{"compound": "Sn4Se3S5", "space_group": "Cm", "method": "r²SCAN+rVV10", "formation energy per atom [eV/atom]": -0.48}
{"compound": "YRh4B4", "space_group": "P42/nmc", "method": "DFT (r2SCAN)", "formation energy per atom [eV/atom]": -0.64}
{"compound": "CdSnO2(OH)2", "space_group": "C2/m", "method": "DFT (r2SCAN)", "formation energy per atom [eV/atom]": -1.40}
{"compound": "CsSc17Hf8Se28S14", "space_group": "C2/m", "method": "r²SCAN+rVV10", "formation energy per atom [eV/atom]": -1.87}
{"compound": "Hf2Zr4Pb2SnC4", "space_group": "P-6m2", "method": "DFT (r2SCAN)", "formation energy per atom [eV/atom]": -0.83}
{"compound": "Sr3TeO6", "space_group": "P21/c", "method": "r²SCANh", "formation energy per atom [eV/atom]": -2.55}
{"compound": "HgTiO3", "space_group": "P-1", "method": "DFT (r2SCAN)", "formation energy per atom [eV/atom]": -2.11}
{"compound": "HfV3OF17", "space_group": "Pc", "method": "r²SCAN+U+rVV10", "formation energy per atom [eV/atom]": -3.00}